ωB97X-D3(BJ) predicts that gaseous YI2(OH)⁻ (doublet, anion of: hydroxodiiodoyttrium) has a centre-to-ligand Y–I distance of 2.876 Å, a r(Y-O) of 2.017 Å, a θ(I–Y–I) of 115 degrees, a smallest iodine–yttrium–oxygen angle of 112 degrees and a maximum I-Y-O angle of 113 degrees.